First-principles data

Task: estimate the PBEsol ΔSCF on r2SCAN+rVV10 geometries result for a surface Ti atom (bonded to 3 N; level with the surface's top heavy atom; one of 12 alike) of bare TiN(111), ending in Ti (remark: its lab check passed, but had no case like this).
Answer: core-level Ti 2p3/2 binding-energy shift (relative to the substrate's own line) -0.82 eV